First-principles data

With r2SCAN, we obtain for an O atom (bonded to 1 In and 3 Ga; to 3 Ga without the defect; 2.57 Å from the defect) at interstitial H (charge -1; as H on metal; nearest metals Ga at 1.7 Å, Ga at 1.8 Å, Ga at 2.7 Å, Ga at 3.2 Å and Ga at 3.2 Å) in amorphous In-Ga oxide (In:Ga = 1:5) (remark: such values missed their lab check; a learned potential made the glass; usually not the lowest form at this charge) a quadrupole coupling C_Q of ¹⁷O of 1.91 MHz and a field-gradient asymmetry η of 0.76.
Calculations on an O atom (bonded to 1 In and 2 Ga at 1.83 to 2.27 Å) in non-crystalline In-Ga oxide of metal composition In:Ga = 2:1 (melt-quench model no. 7, without defects) with r2SCAN (remark: such values missed their lab check; a learned potential made the glass) yield a quadrupole coupling C_Q of ¹⁷O of 5.32 MHz and a field-gradient asymmetry η of 0.03.
Calculations on an O atom (bonded to 3 Ga; 2.20 Å from the defect) at an O vacancy (charge +2; the missing O was bonded to 2 Ga and 1 Zn; nearest metals Ga at 1.6 Å, Ga at 2.4 Å, Zn at 2.8 Å, Ga at 3.4 Å and Ga at 3.6 Å) in non-crystalline Ga-Zn oxide of metal composition Ga:Zn = 5:1 with HSE06 on r²SCAN geometries (remark: such values missed their lab check; a learned potential made the glass) yield a quadrupole coupling C_Q of ¹⁷O of 4.92 MHz.
With LAK on r²SCAN geometries, we obtain for an O atom (bonded to 2 In and 1 Ga; to 2 In, 1 Ga and 1 Zn without the defect; 2.88 Å from the defect) at interstitial H (charge -1; as a hydroxyl; nearest metals Ga at 2.5 Å, Ga at 2.5 Å, Ga at 2.7 Å, Ga at 2.9 Å and Zn at 2.9 Å) in a-InGaZnO (In:Ga:Zn = 1:4:1) (remark: such values missed their lab check; a learned potential made the glass; metals trap two of the electrons, and in HSE06 such forms are almost never as stable as charge +1; includes a lasting rearrangement of the glass) a quadrupole coupling C_Q of ¹⁷O of 4.52 MHz.
With HSE06 on r²SCAN geometries, we obtain for an O atom (bonded to 4 In; 3.09 Å from the defect) at an O vacancy holding two H (charge 0; as two H on metals; the missing O was bonded to 2 In and 1 Ga; nearest metals Ga at 1.7 Å, In at 2.2 Å, In at 2.2 Å, In at 3.6 Å and Ga at 3.7 Å) in non-crystalline In-Ga oxide of metal composition In:Ga = 1:1 (remark: such values missed their lab check; a learned potential made the glass) a quadrupole coupling C_Q of ¹⁷O of -2.18 MHz.
With r2SCAN, we obtain for an O atom (bonded to 2 Ga at 1.80 to 1.82 Å) in non-crystalline Ga-Zn oxide of metal composition Ga:Zn = 2:1 (melt-quench model no. 8, without defects) (remark: such values missed their lab check; a learned potential made the glass) a quadrupole coupling C_Q of ¹⁷O of 5.05 MHz and a field-gradient asymmetry η of 0.65.
With r2SCAN, we obtain for an O atom (bonded to 1 In and 2 Zn; 3.32 Å from the defect) at an O vacancy (charge 0; the missing O was bonded to 1 Ga and 2 Zn; nearest metals Ga at 1.4 Å, Zn at 1.5 Å, Zn at 2.1 Å, Zn at 3.1 Å and In at 3.5 Å) in a-InGaZnO (In:Ga:Zn = 2:1:3) (remark: such values missed their lab check; a learned potential made the glass) a quadrupole coupling C_Q of ¹⁷O of 6.09 MHz and a field-gradient asymmetry η of 0.43.
With HSE06 on r²SCAN geometries, we obtain for an O atom (bonded to 1 In and 2 Ga at 1.87 to 2.12 Å) in non-crystalline In-Ga oxide of metal composition In:Ga = 1:2 (melt-quench model no. 3, without defects) (remark: such values missed their lab check; a learned potential made the glass) a quadrupole coupling C_Q of ¹⁷O of 6.27 MHz.
With LAK on r²SCAN geometries, we obtain for an O atom (bonded to 2 In and 1 Ga; 3.74 Å from the defect) at an O vacancy holding one H (charge -1; as H on metal; the missing O was bonded to 4 In; nearest metals In at 1.5 Å, In at 2.1 Å, In at 2.2 Å, In at 2.5 Å and Zn at 3.7 Å) in a-InGaZnO (In:Ga:Zn = 5:1:6) (remark: such values missed their lab check; a learned potential made the glass; it may ionize in a larger cell; metals trap two of the electrons, and in HSE06 such forms are almost never as stable as charge +1) a quadrupole coupling C_Q of ¹⁷O of 3.91 MHz.
Calculations on an O atom (bonded to 2 Ga and 1 Zn; 3.37 Å from the defect) at interstitial H (charge +1; as a hydroxyl; nearest metals Zn at 2.4 Å, Zn at 2.6 Å, Zn at 3.1 Å, Ga at 3.1 Å and Zn at 3.1 Å) in amorphous Ga-Zn oxide (Ga:Zn = 1:5) with r2SCAN (remark: such values missed their lab check; a learned potential made the glass) yield a quadrupole coupling C_Q of ¹⁷O of 5.34 MHz and a field-gradient asymmetry η of 0.27.
With r2SCAN, we obtain for an O atom (bonded to 2 In and 1 Zn; 3.48 Å from the defect) at an O vacancy holding one H (charge +1; as H on metal; the missing O was bonded to 3 In and 1 Zn; nearest metals In at 2.0 Å, In at 2.3 Å, Zn at 2.6 Å, In at 2.7 Å and In at 3.6 Å) in non-crystalline In-Zn oxide of metal composition In:Zn = 1:3 (remark: such values missed their lab check; a learned potential made the glass) a quadrupole coupling C_Q of ¹⁷O of 4.63 MHz and a field-gradient asymmetry η of 0.21.
Calculations on an O atom (bonded to 2 Ga and 1 Zn; 2.84 Å from the defect) at an O vacancy with one H 3.8 Å away (charge -1; as H on metal; the missing O was bonded to 3 Ga; the metals nearest to the vacant site are Ga at 1.4 Å, In at 2.1 Å, Zn at 2.4 Å, Ga at 3.3 Å and Ga at 3.4 Å) in a-InGaZnO (In:Ga:Zn = 1:3:2) with r2SCAN (remark: such values missed their lab check; a learned potential made the glass; metals trap two of the electrons, and in HSE06 such forms are almost never as stable as charge +1) yield a quadrupole coupling C_Q of ¹⁷O of 5.32 MHz and a field-gradient asymmetry η of 0.30.